First-principles data

Task: estimate the transition-state theory on rev-vdW-DF2//r2SCAN+rVV10 result for TiI4 adsorbed on a full inhibitor layer of butanethiol (bound by BuSH → C4H9S* + ½ H2; 5.7 per nm²) on Ru(0001) (clean surface) (A = 1.57 nm² per cell) (remark: not checked against measurements; with estimated vibrations).
Answer: log10 of the rate constant of molecular desorption in s⁻¹ (250 °C) 12.1

Q: What does transition-state theory on rev-vdW-DF2//r2SCAN+rVV10 give for tetrakis(dimethylamido)hafnium adsorbed on a full inhibitor layer of pinacolborane (bound by HBpin → BC6H12O2* + ½ H2; 2.7 per nm²) on bare W(110) (1.48 nm² cell) (remark: not checked against measurements; with estimated vibrations)?
A: The log10 of the rate constant of molecular desorption in s⁻¹ (150 °C) is 12.5.

Task: estimate the transition-state theory on r2SCAN+rVV10 result for bis(ethylcyclopentadienyl)ruthenium adsorbed on a full inhibitor layer of octylphosphonic acid (bound by OctPO3H2 → PC8H18O3* + ½ H2; 5.0 per nm²) on bare TiN(100) slab (A = 1.78 nm² per cell) (remark: not checked against measurements; its electronic state is in doubt; with estimated vibrations).
Answer: log10 of the rate constant of molecular desorption in s⁻¹ (150 °C) 12.2

Q: What does transition-state theory on ωB97M-V//r2SCAN+rVV10 give for H2 adsorbed on amorphous Al$_{2}$O$_{3}$ with 7.2 OH per square nanometre, following O-H* + MoOF$_{4}$ → O-MoOF$_{3}$* + HF (A = 1.11 nm² per cell) (remark: not checked against measurements; one patch of a glass that a learned potential made; the slab has a lower form)?
A: The log10 of the rate constant of molecular desorption in s⁻¹ (150 °C) is 12.9, the log10 of the rate constant of molecular desorption in s⁻¹ (250 °C) is 13.0, the log10 of the rate constant of molecular desorption in s⁻¹ (350 °C) is 13.0 and the log10 of the rate constant of molecular desorption in s⁻¹ (450 °C) is 13.0.

Q: What does transition-state theory on optB88-vdW//r2SCAN+rVV10 give for tetrakis(dimethylamido)hafnium adsorbed on a full inhibitor layer of butanethiol (bound by BuSH → C4H9S* + ½ H2; 5.0 per nm²) on (110) face of molybdenum with a half monolayer of atomic oxygen adsorbed in threefold hollow positions (2×1 periodicity) (A = 1.82 nm² per cell) (remark: not checked against measurements; with estimated vibrations)?
A: The log10 of the rate constant of molecular desorption in s⁻¹ (150 °C) is 9.2, the log10 of the rate constant of molecular desorption in s⁻¹ (250 °C) is 11.1 and the log10 of the rate constant of molecular desorption in s⁻¹ (350 °C) is 12.4.

Q: What does transition-state theory on r2SCAN+rVV10 give for tetraisopropoxohafnium adsorbed on Si(100)-(2×1):H with one H per dimer atom (A = 2.36 nm² per cell) (remark: not checked against measurements)?
A: The log10 of the rate constant of molecular desorption in s⁻¹ (150 °C) is 11.6.

Task: estimate the transition-state theory on rev-vdW-DF2//r2SCAN+rVV10 result for (cyclopentadienyl)tris(dimethylamido)hafnium adsorbed on 4H-SiC(0001) slab with every top-layer silicon atom terminated by one OH group (A = 0.98 nm² per cell) (remark: not checked against measurements; on the hexagonally stacked one of this polytype's two terraces).
Answer: log10 of the rate constant of molecular desorption in s⁻¹ (150 °C) 12.9

Task: estimate the transition-state theory on optB88-vdW//r2SCAN+rVV10 result for triisobutylaluminium adsorbed on a full inhibitor layer of aniline (bound by aniline → C6H6N* + ½ H2; 5.4 per nm²) on bare Cu(111) (1.48 nm² cell) (remark: not checked against measurements; with estimated vibrations).
Answer: log10 of the rate constant of molecular desorption in s⁻¹ (150 °C) 9.5, log10 of the rate constant of molecular desorption in s⁻¹ (250 °C) 11.4 and log10 of the rate constant of molecular desorption in s⁻¹ (350 °C) 12.7

Task: estimate the transition-state theory on ωB97M-V//r2SCAN+rVV10 result for trimethylindium adsorbed on a full inhibitor layer of (dimethylamino)trimethylsilane (bound by SiMe3(NMe2) + H* → SiC3H9* + C2H7N; 2.5 per nm²) on a-HfO$_{2}$ with a surface OH coverage of 6.7 per nm² (A = 1.19 nm² per cell) (remark: not checked against measurements; one patch of a glass that a learned potential made; with estimated vibrations).
Answer: log10 of the rate constant of molecular desorption in s⁻¹ (150 °C) 10.6 and log10 of the rate constant of molecular desorption in s⁻¹ (250 °C) 12.6

Q: What does transition-state theory on HSE06-D3(BJ)//r2SCAN+rVV10 give for MoO2Cl2 adsorbed on a full inhibitor layer of (dimethylamino)dimethyl(octyl)silane (bound by SiMe2(nOct)(NMe2) + H* → SiC10H23* + C2H7N; 2.8 per nm²), less one molecule per cell, on a-SiO$_{2}$ with a surface OH coverage of 4.1 per nm² (A = 1.45 nm² per cell) (remark: not checked against measurements; one patch of a glass that a learned potential made; the reference layer relaxed to a lower form; the slab has a lower form; with estimated vibrations)?
A: The log10 of the rate constant of molecular desorption in s⁻¹ (250 °C) is 10.9 and the log10 of the rate constant of molecular desorption in s⁻¹ (400 °C) is 12.6.

Q: What does transition-state theory on r2SCAN+rVV10 give for HfCl4 adsorbed on a full inhibitor layer of octylphosphonic acid (bound by OctPO3H2 + NH2* → PC8H18O3* + NH3; 4.3 per nm²) on non-crystalline Si$_{3}$N$_{4}$ with 4.3 surface NH$_{2}$ and 4.3 surface NH per square nanometer (A = 1.16 nm² per cell) (remark: not checked against measurements; one patch of a glass that a learned potential made; the slab has a lower form; with estimated vibrations)?
A: The log10 of the rate constant of molecular desorption in s⁻¹ (150 °C) is 12.6.

Q: What does transition-state theory on optB88-vdW//r2SCAN+rVV10 give for HfCl4 adsorbed on a full inhibitor layer of acetylacetone (enol) (bound by Hacac + OH* → C5H7O2* + H2O; 3.0 per nm²), less one molecule per cell, on hydroxylated monoclinic ZrO2(-111), with 4.5 bridging OH per nm² (1.33 nm² cell) (remark: not checked against measurements; the reference layer relaxed to a lower form; with estimated vibrations)?
A: The log10 of the rate constant of molecular desorption in s⁻¹ (150 °C) is -4.3, the log10 of the rate constant of molecular desorption in s⁻¹ (250 °C) is 0.2 and the log10 of the rate constant of molecular desorption in s⁻¹ (350 °C) is 3.2.

Q: What does transition-state theory on r2SCAN+rVV10 give for H2 adsorbed on AlN(0001), with NH2 on three in four of the top Al atoms and NH3 on the rest, carrying the product of N-H* + Ru(acac)2(CO)2 → N-Ru(acac)(CO)2* + Hacac (A = 1.00 nm² per cell) (remark: not checked against measurements; the polar slab has an unscreened field; the precursor's own reaction is doubtful)?
A: The log10 of the rate constant of molecular desorption in s⁻¹ (450 °C) is 13.1.

Q: What does transition-state theory on r2SCAN+rVV10 give for bis(ethylcyclopentadienyl)ruthenium adsorbed on a full inhibitor layer of (dimethylamino)trimethylsilane (bound by SiMe3(NMe2) + H* → SiC3H9* + C2H7N; 3.3 per nm²) on Si0.5Ge0.5(100), with OH on each dimer's Si and H on its Ge, on alternate sides of the row (1.22 nm² cell) (remark: not checked against measurements; one random arrangement of the alloy; with estimated vibrations)?
A: The log10 of the rate constant of molecular desorption in s⁻¹ (150 °C) is 12.8.

Task: estimate the transition-state theory on optB88-vdW//r2SCAN+rVV10 result for H2 adsorbed on Cu2O(100) with 5.6 bridging OH per nm² (a model of copper's native oxide), carrying the product of O-H* + Ru(EtCp)(dmpd) → O-Ru(EtCp)* + Hdmpd (1.43 nm² cell) (remark: not checked against measurements; the precursor's own reaction is doubtful).
Answer: log10 of the rate constant of molecular desorption in s⁻¹ (150 °C) 12.8, log10 of the rate constant of molecular desorption in s⁻¹ (250 °C) 12.9, log10 of the rate constant of molecular desorption in s⁻¹ (350 °C) 12.9 and log10 of the rate constant of molecular desorption in s⁻¹ (450 °C) 12.9

Q: What does transition-state theory on rev-vdW-DF2//r2SCAN+rVV10 give for MoCl5 adsorbed on a full inhibitor layer of bis(dimethylamino)dimethylsilane (bound by SiMe2(NMe2)2 + H* → SiC4H12N* + C2H7N; 2.0 per nm²) on amorphous MoO$_{3}$ with 4.1 OH/nm² (model of the native oxide on Mo) (A = 1.46 nm² per cell) (remark: not checked against measurements; a structure isn't fully relaxed; one patch of a glass that a learned potential made; with estimated vibrations)?
A: The log10 of the rate constant of molecular desorption in s⁻¹ (250 °C) is 12.1.

Task: estimate the transition-state theory on optB88-vdW//r2SCAN+rVV10 result for tetrakis(dimethylamido)hafnium adsorbed on a full inhibitor layer of butanal (bound by butanal → C4H7O* + ½ H2; 6.1 per nm²) on Co(0001) (clean surface) (A = 1.47 nm² per cell) (remark: not checked against measurements; with estimated vibrations).
Answer: log10 of the rate constant of molecular desorption in s⁻¹ (150 °C) 11.2 and log10 of the rate constant of molecular desorption in s⁻¹ (250 °C) 12.7

Q: What does transition-state theory on r2SCAN+rVV10 give for MoO2Cl2 adsorbed on a full inhibitor layer of butanethiol (bound by BuSH + OH* → C4H9S* + H2O; 5.8 per nm²), less one molecule per cell, on hydroxylated hexagonal La$_{2}$O$_{3}$(0001) (10.0 OH/nm²) (A = 1.20 nm² per cell) (remark: not checked against measurements; the slab has a lower form; the surface has many forms, and lower ones may exist; with estimated vibrations)?
A: The log10 of the rate constant of molecular desorption in s⁻¹ (250 °C) is 12.8.